Calculations on Br migration by the interstitial mechanism in Ta (Im-3m) (under 1 bar each of HBr and H2, as if the solution stayed dilute and no compound formed) with r2SCAN + harmonic transition-state theory (remark: not checked against measurements) yield a log10 permeability in atoms/(m·s) at 100 °C of -51.0, a log10 permeability in atoms/(m·s) at 400 °C of -20.8 and a log10 permeability in atoms/(m·s) at 800 °C of -6.8.
With PBEsol + harmonic transition-state theory on rescaled r2SCAN geometries and vibrations, we obtain for migration of the S interstitial in rhodium aluminide (Pm-3m) (at 1 bar S2, assuming a dilute solution and no compound formation) (remark: not checked against measurements; the small cell strains the interstitial, raising its energy; the small cell strains the saddle, raising its energy) a log10 permeability in atoms/(m·s) at 100 °C of -51.9, a log10 permeability in atoms/(m·s) at 400 °C of -21.0 and a log10 permeability in atoms/(m·s) at 800 °C of -6.6.
With RPBE + harmonic transition-state theory on rescaled r2SCAN geometries and vibrations, we obtain for migration of the P interstitial in AlOs (Pm-3m) (at 1 bar P2, assuming a dilute solution and no compound formation) (remark: not checked against measurements) a log10 permeability in atoms/(m·s) at 100 °C of -27.9, a log10 permeability in atoms/(m·s) at 400 °C of -7.6 and a log10 permeability in atoms/(m·s) at 800 °C of 1.9.
With PBEsol + harmonic transition-state theory on rescaled r2SCAN geometries and vibrations, we obtain for migration of the Cl interstitial in ditungsten carbide (P-31m) (along the fastest axis, which lies in the (001) plane, Cl2 pressure of 1 bar, dilute-solution approximation, ignoring compound phases) (remark: not checked against measurements; reaching this path from the most stable site may cost more) a log10 permeability in atoms/(m·s) at 100 °C of -65.9, a log10 permeability in atoms/(m·s) at 400 °C of -29.0 and a log10 permeability in atoms/(m·s) at 800 °C of -11.8.